Computed values

| Crystal | Space group | System | Method | Remark | Result |
|---|---|---|---|---|---|
| H-terminated Si(100)-(2×1), one H per surface dimer atom | - | reaction Si-H* + HfCl4 → Si-Cl* + HfHCl3, 1.18 nm² of surface per supercell | r2SCAN+rVV10 | this method missed its lab check on barriers | ΔE‡ (from the adsorbed state) 1.17 eV; E_TS relative to the separated reactants 0.71 eV |
| freestanding MgO thin film with (100) surfaces and 8 cation layers derived from the Fm-3m rocksalt structure | - | 2×2 supercell, 4 HF adsorbed on each surface per 35 Å² cell | r2SCAN+rVV10 | not checked against measurements; it may have no barrier to the lower form; sensitive to the arrangement of H; only metastable | average cation Bader charge in cation layer 7 (counted from the surface with the higher vacuum level) 1.67 e; average cation Bader charge in cation layer 8 (counted from the surface with the higher vacuum level) 1.69 e |
| Cu(111) (clean surface) | - | HfCl4 adsorbed on a full inhibitor layer of 2,2,6,6-tetramethyl-3,5-heptanedione (enol) (bound by Hthd → C11H19O2* + ½ H2; 1.3 per nm²), less one molecule per cell,, 1.48 nm² of surface per supercell | rev-vdW-DF2//r2SCAN+rVV10 | not checked against measurements | molecular E_ads, negative for exothermic adsorption -1.04 eV |
| GeSi3 | P-4m2 | substitutional Y impurity at the Si site (Y_{Si}), ordered alloy, Wyckoff 2g, site coordination 2 Si + 2 Ge, d_avg = 2.38 Å | HSE06 | a further charge may be stable; this method missed its lab check | highest thermodynamically stable charge state 1 e; q_min (lowest stable charge state) -1 e |
| CHCCHCC* → CCHCC* + CH* on Ru(0001) | - | - | r2SCAN+rVV10//rev-vdW-DF2 | the same calculation in rev-vdW-DF2 missed its lab check | activation energy (E_a) relative to the adsorbed reactant state 1.25 eV |
| bare W(110) | - | reaction IiPr → C9H15N2* + H* (by C-H scission; IiPr = 1,3-diisopropylimidazol-2-ylidene), 1.13 nm² cell | rev-vdW-DF2//r2SCAN+rVV10 | not checked against measurements | reaction energy from the separated reactants to the adsorbed products -3.93 eV |
| cleavage of the Si–O bond by aqueous H2PO4⁻ in the SiF3-OSiH3 cluster model of SiO2 | - | plus 3 explicit H2O, etchant conc. 1 M, proceeding associatively | r2SCAN-D4/SMD//B3LYP-D4 | this method missed its lab check | Gibbs free energy barrier at 25 °C (largest rise from the reactants or any preceding minimum) 29.8 kJ mol⁻¹; log10 of the per-bond transition state theory rate in s⁻¹ at 25 °C in 1 M etchant 7.6 |
| amorphous In-Zn-O with In:Zn = 5:1 | - | O atom (bonded to 3 In and 1 Zn; 2.88 Å from the defect) at an O vacancy (charge 0; the missing O was bonded to 4 In; nearest metals In at 1.8 Å, In at 2.0 Å, In at 2.8 Å, In at 2.8 Å and In at 3.7 Å) | r2SCAN | such values missed their lab check; a learned potential made the glass; the structure isn't a minimum in HSE06; it may ionize in a larger cell; includes a lasting rearrangement of the glass | ¹⁷O quadrupolar coupling constant C_Q 5.18 MHz; asymmetry parameter η of the electric field gradient tensor 0.54 |
| zincblende gallium arsenide | - | substitutional Ti impurity at the Ga site (Ti_{Ga}), net charge +1 e | HSE06 | from a small supercell, whose images affect the defect strongly | onsite force constant Φ_ii of the titanium atom along any direction 12.3 eV/Å² |
| the aqueous cleavage of the Si-N bond of Si(NHSiH3)3-NH2 (a cluster model of silicon nitride) by NH2O⁻ | - | 3 further explicit waters, etchant at 1 mol/L, associative path | PBE0-D3(BJ)/SMD//B3LYP-D4 | this method missed its lab check | Gibbs energy of the third reaction intermediate (adduct) minus the summed Gibbs energies of the individual reactants at 25 °C 45.3 kJ mol⁻¹; free energy of the Si–N bond-breaking transition state TS4 relative to the isolated reactants at 25 °C 48.8 kJ mol⁻¹; free energy of the product complex with respect to the isolated reactants at 25 °C -22.7 kJ mol⁻¹ |
| gaseous Ag(Me-amd)⁺ | - | doublet, cation of: (N,N'-dimethylacetamidinato)silver | ωB97X-D3(BJ) | - | q_Hirshfeld(Ag) 0.58 e; Hirshfeld charge on the N,N'-dimethylacetamidinato ligand 0.42 e; Hirshfeld spin on Ag 0.01; Hirshfeld spin population on the N,N'-dimethylacetamidinato ligand 1 |
| H-covered AlN(0001)-(2×2) surface with N adatoms | - | reaction In(CH3)3(g) + H* → In(CH3)2* + CH4(g) (exchange with a surface group; the molecule's C atom bonds to the surface group's H atom, and the rest of the molecule stays on the surface) at a surface N adatom, slab model with a 1.00 nm² lateral cell | HSE06-D3(BJ)//r2SCAN+rVV10 | not checked against measurements | pre-reaction adsorption energy, negative when bound -1.24 eV; reaction energy from separated reactants to separated products -1.06 eV; energy of the adsorbed products relative to the separated reactants, before desorption -1.22 eV; desorption energy of the gaseous product 0.16 eV |
| loss of one H atom from adsorbed SiHN(CH3)2 to the Mo(321) surface, leaving SiN(CH3)2* and H* | - | - | harmonic transition-state theory on RPBE//rev-vdW-DF2 | - | log10(k_1/s⁻¹), forward step, T = 200 °C 13.0; log10(k_1/s⁻¹), forward step, T = 300 °C 13.1; log10(k_1/s⁻¹), forward step, T = 400 °C 13.1; log10 k_b (s⁻¹ per site, unit coverages) at 300 °C 7.4 |
| α-cristobalite SiO2(101) with 4.9 Q³ silanols/nm² | - | surface O atom (bonded to Si, and to Zr of the adsorbate; 0.1 Å above the adsorbate-free surface's top heavy atom) beside reacted Zr(NEt2)4 (turned into C16H42N4Zr (with H2 from the slab, on O)), areal coverage of 0.61 per square nanometer | PBEsol ΔSCF on r2SCAN+rVV10 geometries | its lab check passed, but had no case like this; other products may be lower | O 1s XPS peak position on a binding-energy scale zeroed at the adsorbate-free surface's vacuum level and calibrated with one measured line 536.28 eV; O 1s chemical shift referenced to the substrate's own O 1s line -1.66 eV |
| amorphous InGaZnO4 (cooled at 270 K/ps) | - | Ga atom (with a share of the trapped electrons; neighbours O at 1.89, 1.92, 2.09 and 2.28 Å; nearest metal In at 3.01 Å; 1.72 Å from the defect) at an O vacancy (charge 0; the missing O was bonded to 2 In and 1 Ga; nearest metals Ga at 1.7 Å, In at 2.0 Å, In at 2.5 Å, Zn at 2.9 Å and In at 3.0 Å) | LAK on r2SCAN geometries | such values missed their lab check; a learned potential made the glass | ⁷¹Ga quadrupole coupling constant (C_Q) 18.0 MHz; asymmetry parameter η of the electric field gradient tensor 0.51 |
| amorphous Ga-Zn-O with Ga:Zn = 1:1 | - | O atom (neighbours Ga at 1.88 Å (which has 4 O), Ga at 1.91 Å (4 O), Ga at 1.92 Å (4 O); 2.91 Å from the defect) at an O vacancy (charge +1; the missing O was bonded to 1 Ga and 2 Zn; nearest metals Ga at 1.6 Å, Zn at 1.6 Å, Zn at 2.5 Å, Ga at 3.3 Å and Ga at 3.3 Å) | HSE06 on r2SCAN geometries | not checked against measurements; a learned potential made the glass; this form is never the stable one in HSE06 | contact hyperfine parameter for O-17 -94.0 MHz; ¹⁷O hyperfine principal value (smallest in magnitude) -81.0 MHz; intermediate-magnitude ¹⁷O A-tensor principal component -81.0 MHz; largest-magnitude ¹⁷O A-tensor principal component -119 MHz |
| gaseous SnMe2(CF3) | - | name: dimethyl(trifluoromethyl)tin | ωB97M-V without VV10//ωB97X-D3(BJ) | not checked against measurements | mean static electronic polarisability 12.7 Å³ |
| V_O near the a-Al2O3/a-SiO2 interface | - | site in the amorphous SiO2 film, 3.1 Å off interface 1, CN = 2 (Si) | HSE06 | one site in one model; includes a wider rearrangement of the stack; this method missed its lab check | thermodynamic transition level ε(+2/0) relative to the valence band maximum of amorphous Al2O3 1.94 eV; trap depth below the conduction band of amorphous Al2O3, +2/0 transition 3.49 eV; thermodynamic transition level ε(+2/0) relative to the valence band maximum of amorphous SiO2 2.46 eV; trap depth below the conduction band of amorphous SiO2, +2/0 transition 5.01 eV |
| Ni2Al3 | P-3m1 | hydrogen trapped by the aluminum vacancy, lowest-energy V_Al site, H neighbors: 1 Ni, incl. E_f(V_Al), μ_H from H2(g), μ_Al from pure Al | r2SCAN+rVV10 on rescaled r2SCAN geometries | not checked against measurements | solution energy E_sol excluding zero-point energy 2.81 eV; dissolution energy with r2SCAN zero-point correction 2.82 eV |
| ferroelectric orthorhombic (Pca2_1) HfO2 with 1.56% uncompensated oxygen vacancies (per O site) | - | σ = 0, Hf32O63 cell, uniform +P → tetragonal → −P switching | r2SCAN | not checked against measurements | polarization reversal barrier 81.9 meV per formula unit; energy of the polarization-reversed state with respect to the starting state, for a fixed dopant arrangement 0.0 meV per formula unit; half the switched polarization along c 52.7 μC/cm2 |
| monoclinic hafnium oxide | - | native Hf interstitial (Hf_{i}), charge +1, spin 1/2, about C1 symmetry, nucleus: Hf with 7 O at 2.11 to 2.26 Å and 1 Hf at 2.72 Å, 2.72 Å from the atom with the most spin | r2SCAN on HSE06 geometries | hardly checked against measurements for such a metal; the orbital term is left out, and may be large; the isotropic part lacks core polarization | ¹⁷⁷Hf Fermi contact hyperfine interaction 81.6 MHz; ¹⁷⁷Hf dipolar HFC A_dip (A∥ = A_iso + 2A_dip) 11.5 MHz |
| a free-standing (001) film of 6 cation layers cut from antipolar orthorhombic (Pbca) Hf0.5Zr0.5O2 | - | indexed on a 10.0 × 5.2 × 5.1 Å cell, Hf and Zr in alternate planes, in-plane lattice relaxed, with areas as cut, bare | r2SCAN on r2SCAN+rVV10 geometries | not checked against measurements | surface energy σ (mean of both faces) 1.88 J/m^2; relative energy with the bulk monoclinic (P21/c) phase set to zero 555.1 meV per cation; relative energy of the parent bulk polymorph, referenced to bulk monoclinic P21/c 41.3 meV per cation; absolute vacuum-level difference between the two surfaces 0.00 eV |
| a-InGaZnO (In:Ga:Zn = 1:2:1) | - | O atom (neighbours Ga at 1.94 Å (which has 5 O), Ga at 1.97 Å (3 O), Zn at 1.99 Å (4 O), Zn at 2.15 Å (5 O); 2.97 Å from the defect) at an O vacancy (charge +1; the missing O was bonded to 1 In and 2 Ga; nearest metals Ga at 1.7 Å, In at 2.0 Å, Ga at 2.4 Å, Zn at 2.7 Å and Ga at 3.6 Å) | HSE06 on r2SCAN geometries | not checked against measurements; a learned potential made the glass; this form is never the stable one in HSE06 | contact hyperfine parameter for O-17 -33.5 MHz; ¹⁷O hyperfine principal value (smallest in magnitude) -23.8 MHz; intermediate-magnitude ¹⁷O A-tensor principal component -24.0 MHz; largest-magnitude ¹⁷O A-tensor principal component -52.6 MHz |
| the reaction Al(CH3)3Cl* + Ti(CH3)Cl2* → Ti(CH3)2Cl2* + Al(CH3)2Cl* on Al-terminated Al3Ti(110) | - | - | harmonic transition-state theory on r2SCAN+rVV10//rev-vdW-DF2 | the same calculation in rev-vdW-DF2 missed its lab check on barriers; an adsorbate has partly split; the saddle is only one stage's, and another may be higher; DFT didn't follow the whole path | log10 k_b (s⁻¹ per site, unit coverages) at 300 °C 5.7 |